{"formula": "RbICl2", "sg": "P21/c", "xc": "r²SCAN+rVV10", "average effective mass of the heavier carrier [m_0]": 2.38, "electron–hole mass asymmetry (larger mean mass divided by smaller)": 1.35}
{"formula": "LaCN2F", "sg": "Cmcm", "xc": "HSE06, of the electrons alone, at long wavelengths", "double refraction": 0.351, "index of refraction (n)": 1.957}